## InGa3N2As2 [Pm]
RPBE results
remark: doubtful: it includes the strain energy of another functional's geometry
ΔE$_{mix}$ vs. Pmc21 In$_2$NAs and Pmc21 Ga$_2$NAs: 45.78 meV/atom